* (0001) face of beta-Si3N4 bearing 6.0 NH2 and 6.0 NH species per square nanometre, surface N atom (bonded to 2 Si, and to Al of the adsorbate; 1.4 Å below the adsorbate-free surface's top heavy atom) beside the adsorbed product of the step N-H* + AlEt3 → N-AlEt2* + C2H6, surface concentration Γ = 0.67 nm⁻²: r²SCAN+rVV10 (remark: the product may have lower forms) internuclear distance of the nitrogen-silicon bond 1.70 angstrom, d(N–Al_ads) 1.91 angstrom